* Al5Cu (space group P-3m1): HSE06 hybrid DFT density of states N(E) averaged over approximately E_F ± 0.2 eV 0.361 states/eV per atom